Simulation summary

Compound & Symmetry & Case & Method & Remark & Result \\
\hline
O interstitial in amorphous In-Ga-Zn-O (In:Ga:Zn = 2:1:1) & - & charge -1, with O bonded to Zn at 1.94 Å, Zn at 1.99 Å, Zn at 2.14 Å, In at 2.42 Å & DFT (r2SCAN) & a learned potential made the glass & net atomic charge of that O from Bader analysis -1.02 e \\
tetragonal Al$_3$Nb & I4/mmm & point defect Y$_{\mathrm{Al}}$, the lowest of the inequivalent sites, rich limits set by the pure elements or spontaneous vacancies, ignoring other compounds & optB86b-vdW on r2SCAN geometries & not checked against measurements & dissolution energy of Y from bulk Y (Nb-rich) 1.04 eV; dissolution energy of Y from bulk Y (Al-rich) 1.60 eV \\
(0001) face of ruthenium with 25% of its hcp hollows filled by oxygen in a 2×2 superstructure & - & surface Ru atom (bonded to H, O and 9 Ru; 1.2 Å below the adsorbate-free surface's top heavy atom; one of 2 alike) beside reacted SiH2(NEt2)2 (split into C8H20N2Si (on O and Ru) and 2 × H (on Ru)), coverage 0.57 per nm² & r2SCAN+rVV10 & other products may be lower & bond distance R(Ru–H) 1.90 Å; bond distance R(Ru–O) 2.10 Å; minimum bond distance r$_{min}$(Ru–Ru) 2.57 Å; d$_{max}$(Ru–Ru) 2.90 Å \\
single-layer GaSe-structured InS atop a polar single layer of α-In$_2$Se$_3$-structured Ga$_2$Se$_3$ & - & 1×1 on 1×1 cells, the polar layer strained to fit & r2SCAN+rVV10 & not checked against measurements & biaxial strain of the α-In2Se3-type Ga2Se3 layer 2.10 %; magnitude of the electrostatic potential difference between the vacua on either side of a lone α-In$_2$Se$_3$-type Ga$_2$Se$_3$ layer on this lattice 1.223 V; biaxial strain of the GaSe-type InS layer 0.00 % \\
aqueous cleavage of the Si-N bond of SiCl(OH)2-NHSiH3 (a cluster model of nitride with leftover Cl) by F⁻ with NH4⁺ & - & 3 further explicit waters, etchant at 1 mol/L, its parts already together, associative path & ωB97M-V/C-PCM//B3LYP-D4 & this method missed its lab check; the change with temperature is unreliable; ωB97M-V's Si-N barriers are far below those from measured etch rates & log10 of the reaction rate per bond in 1/s from the Eyring equation at 80 °C with the preassociated etchant complex at 1 M 2.9 \\
SiO$_2$(101) (α-cristobalite, 4.9 single silanols/nm²) & - & band of the O-H stretch of weakly hydrogen-bonded OH bonded to Si (the higher in wavenumber of 2 such; 2 modes per cell) at the reacting site before the step O-H* + Hf(NEt2)4 → O-Hf(NEt2)3* + HNEt2, 1.6 nm² cell & rev-vdW-DF2 & - & avg. bond length (stretching bonds) 0.976 Å \\
cubic CSi & F$\bar{4}$3m & Li_i at the 90° Si-core Shockley partial, Burgers vector 1/6⟨112⟩, line along ⟨110⟩, glide plane (111), core structure: glide set, with the double-period reconstruction, one defect per 12.3 Å of line & DFT (r2SCAN) & this method missed its lab check in Si & segregation energy to the dislocation with E$_F$ at VBM + 0.52 eV, sign chosen so that positive means attraction 0.51 eV; segregation energy to the dislocation with E$_F$ at VBM + 1.72 eV, sign chosen so that positive means attraction 0.51 eV \\
breaking of the Ge-Si bond in a cluster model of SiGe, GeH$_2$(OH)-SiH$_3$, on reaction with NH$_2$O⁻ in the aqueous phase & - & 3 further explicit waters, etchant at 1 mol/L, associative path & LC-ωPBE-D3(BJ)/SMD//B3LYP-D4 & this method missed its lab check & complexation free energy at 25 °C (reactant complex minus separated reactants) 11.9 kJ mol⁻¹; ΔG$_{TS1}$ referenced to the separate reactants (Ge–O bond making and H transfer, T = 25 °C) 24.8 kJ mol⁻¹; ΔG of the first intermediate (adduct) vs. separated reactants at 25 °C 11.1 kJ mol⁻¹; Gibbs energy of the Ge–Si cleavage transition state (TS2) at 25 °C measured from the reactants at infinite separation 97.2 kJ mol⁻¹; relative free energy of the bond-cleaved second intermediate bearing a new group on its center (25 °C, sum of isolated reactants set to zero) 84.7 kJ mol⁻¹; relative Gibbs energy of the third transition state (hydrogen transfer, 25 °C, separated reactants = 0) 94.3 kJ mol⁻¹ \\
wurtzite GaN & - & Ca$_{\mathrm{Ga}}$-Be$_{\mathrm{Ga}}$, charge -1, spin 1/2, about C1 symmetry, nucleus: Be with 4 N at 1.79 to 1.81 Å, part of the defect, 1.8 Å from the atom with the most spin & DD-PBE0 on HSE06 geometries & - & isotropic part of the beryllium-9 hyperfine coupling tensor 4.39 MHz; ⁹Be anisotropic hyperfine parameter b (A∥ = a + 2b) -0.97 MHz; ⁹Be quadrupole coupling constant 0.36 MHz; integrated spin magnetization in the atom's Voronoi volume -0.007 electrons \\
amorphous mixed oxide of indium, gallium and zinc in the atomic proportions 3:1:1 & - & O atom (bonded to 2 In and 1 Ga; 3.90 Å from the defect) at an O vacancy (charge +2; the missing O was bonded to 2 In and 2 Zn; nearest metals Zn at 2.2 Å, In at 2.5 Å, Zn at 2.6 Å, In at 2.7 Å and Zn at 3.6 Å) & HSE06 on r2SCAN geometries & such values missed their lab check; a learned potential made the glass & C_Q (e²qQ/h) of ¹⁷O 6.30 MHz \\
HfCp(NH)Cl adsorbed on Hf/N-terminated HfN(100) & - & - & optB88-vdW//rev-vdW-DF2 & the same calculation in rev-vdW-DF2 missed its lab check & formation energy w.r.t. Hf(s) + CH$_4$(g) + HCl(g) + NH$_3$(g) + H$_2$(g) -0.13 eV \\
uncovered (110) surface of SnO$_2$ with the rutile structure & - & ordered monolayer of the carboxylic acid C19H38O2 (R-COOH → RCOO* + H*, R = octadecyl, H* on a surface anion), 4.66 molecules per nm², 2 per cell & rev-vdW-DF2 & this kind of calculation missed its lab check; sensitive to the slab's thickness; such tilts were far too large; not every molecule is bonded to the surface; protons moved, so the layer isn't quite the equation's product & mean tilt angle θ of the tails relative to the surface normal 38.5 degrees \\
a single Ti adatom on Ag(100) & - & - & r2SCAN+rVV10 & - & closest Ag separation at the energetically most favourable adsorption site 2.72 Å; height above the topmost atom of the clean surface at the most stable adsorption site 1.71 Å; Bader charge in the ground-state adsorption site 0.97 e; absolute Hirshfeld spin moment of the adatom at its most stable site 2.06 μB \\
uncovered (111) face of CoSi$_2$ with a terminal silicon–cobalt–silicon trilayer & - & P atom (bonded to 3 Si and Co of the surface) of reacted PCl3 (split into P (on Co and Si), 2 × Cl (on Si) and Cl (on Co and Si)), coverage 0.91 per nm² & PBEsol ΔSCF on r2SCAN+rVV10 geometries & not checked against measurements; other products may be lower & XPS chemical shift of P 2p3/2 vs. P bonded to 3 Cl in PCl$_3$(g) (adsorbate-free surface work function added) -5.13 eV \\
interstitial H near the interface of GeO2 on Ge(110) & - & 2.4 Å into the Ge from interface 2, bonded to 2 Ge at charge +1, bonded to 1 Ge at charge -1 & hybrid DFT (HSE06) & one site in one model; shallow levels aren't counted & equilibrium trap charge state with E$_F$ at E$_v$ of Ge 1 e; charge state of lowest formation energy at the Ge conduction band minimum -1 e \\
regular Al-O bond near the interface of Al$_2$O$_3$-covered Si(001) & - & 1.8 Å into the amorphous Al2O3 from interface 1, the upper (001) face of Si against Al2O3, total charge 0, reaction: Al-O + H2 → Al-H + H-O & DFT (r2SCAN) & one path at one site in one model; not checked against measurements & initial-state energy, E$_{IS}$, with the lone neutral site and H$_2$ in the gas phase as the energy zero 0.13 eV; saddle-point energy relative to the neutral site and H$_2$ at infinite separation 1.54 eV; relative energy of the final state (zero: separated neutral site and H$_2$ gas molecule) 1.08 eV \\
Pca2₁ ZrO$_2$ with 6.25% Lu on cation sites, compensated by vacancies on 1.56% of O sites & - & clamped to the polar phase's (111) plane at -2% biaxial strain, in its own lowest orientation, one quasi-random Zr30Lu2O63 cell & HSE06 on r2SCAN+rVV10 geometries & not checked against measurements & calculated VBM–CBM gap (counting any defect levels) 4.81 eV \\
beta-N$_4$Si$_3$ & - & H$_{\mathrm{i}}$-Al$_{\mathrm{Si}}$, net spin 1 μB at charge -1 and 0 μB at charge -2 & hybrid DFT (HSE06) & one charge is never the lowest (negative U); it has rearranged away from the named sites; the pair isn't bound at some charges; one vibration describes it poorly; from an extrapolated curve; such barriers missed their lab check, and real ones can be far lower & classical hole-capture energy barrier from the crossing of the configuration-coordinate curves, initial charge -2 0.60 eV \\
gallium zinc oxide (amorphous, 1 Ga per 1 Zn) & - & Ga atom (bonded to 4 O at 1.81 to 1.85 Å), defect-free, quenched sample 7 & DFT (r2SCAN) & such values missed their lab check; a learned potential made the glass & C_Q(⁷¹Ga) -11.7 MHz; η (EFG) 0.77 \\
amorphous mixed oxide of indium, gallium and zinc in the atomic proportions 1:2:1 & - & O atom (bonded to 2 In and 2 Zn; 3.38 Å from the defect) at an O vacancy with one H 3.9 Å away (charge -1; as H on metal; the missing O was bonded to 1 In, 2 Ga and 1 Zn; the metals nearest to the vacant site are Ga at 1.8 Å, In at 2.0 Å, In at 2.2 Å, Zn at 2.5 Å and In at 3.2 Å) & LAK on r2SCAN geometries & such values missed their lab check; a learned potential made the glass; the structure isn't a minimum in HSE06; metals trap two of the electrons, and in HSE06 such forms are almost never as stable as charge +1; the sign means little, as η is near 1 & C_Q (e²qQ/h) of ¹⁷O -1.67 MHz \\
hexagonal Co & P6$_3$/mmc & step along the [$\bar{1}$2$\bar{1}$0] direction, of the type produced by an offcut toward (0001), on the (10$\bar{1}$1)-oriented surface, unreconstructed, terrace ending in a close pair of planes, one layer high, from the vicinal (10-12) surface with terraces 5.5 Å wide, second lowest-energy edge termination in PBEsol, whose least coordinated atom is Co with 7 neighbours & LDA on rescaled PBEsol geometries & such dipoles came out smaller than the few measured ones & step dipole moment per repeat unit (positive when it reduces the work function) 0.117 D \\
Si-doped GaP (F-43m, 3.9×10²⁰ cm⁻³, 1.56% of Ga sites substituted) & - & periodic array of neutral dopants, at the undoped r2SCAN lattice, no spin-orbit coupling & DFT (r2SCAN) & the same calculation in HSE06 missed its lab check; the sampled k-points may miss some valleys & ε$_F$ − ε$_v$ 1.939 eV; optical effective mass of the conduction electrons 0.416 m₀; unscreened plasma energy ħω_p 1.13 eV \\
indium gallium oxide (amorphous, 1 In per 5 Ga) & - & O atom (bonded to 3 Ga; 2.76 Å from the defect) at an O vacancy holding one H (charge +1; as H on metal; the missing O was bonded to 3 Ga; nearest metals Ga at 2.0 Å, Ga at 2.1 Å, Ga at 2.2 Å, In at 3.5 Å and In at 3.7 Å) & HSE06 on r2SCAN geometries & such values missed their lab check; a learned potential made the glass & C_Q (e²qQ/h) of ¹⁷O 4.84 MHz \\
cubic Mo & Im$\bar{3}$m & W on one Mo site paired with F displaced from the center of a second, vacant Mo site, 108-site supercell, 3.44 Å apart, on lattice sites 2.73 Å apart, sharing no host neighbours, F beside 5 Mo & PBEsol on rescaled r2SCAN geometries & the same calculation in r2SCAN missed its lab check on indium's pairs in Cu and Ag; may include binding to the vacancy beside F & binding energy of the complex (positive if association is favoured) -0.043 eV \\